Ag2BC2 in I4/mmm by r2SCAN -> calculated electronic band gap 0.00 eV
tetragonal WGeSi in I4mm, no. 107 by AM05 -> mean atomic volume 14.2 Å^3/atom